Cd2MgSe4Zn (Pm); PET-MAD-S 1.6 (machine-learned potential); lowest zone-center optical phonon frequency (negative if imaginary): 37.87 cm-1
YScAu2Ge2 (P3m1); HSE06; lowest zone-center optical phonon frequency (negative if imaginary): 70.37 cm-1